Calculated properties

Crystal; Space group; Theory; Remark; Enthalpy of mixing ΔH_mix from the Pnma end members MoCoGe and MoNiGe [meV per atom]
molybdenum cobalt nickel germanide (Mo2CoNiGe2); Pmc2_1; OFR2; doubtful: it includes the strain energy of another functional's geometry; 9.762